First-principles data

r²SCAN predicts that ScGeTe in P4/nmm, tetragonal has a 3d-projected electron count per Sc site in the occupied bands of 1.9, an occupied Sc 3d band center relative to the Fermi level of -1.97 eV, a 4s-projected electron count per Ge site in the occupied bands of 1.5, an occupied Ge 4s band center relative to the Fermi level of -8.03 eV, a 4p-projected electron count per Ge site in the occupied bands of 2.8 and a 5s-projected electron count per Te site in the occupied bands of 1.8.
r2SCAN+U gives Co2HTeO6 in P1, triclinic a magnetization M of 0.0 μB/atom.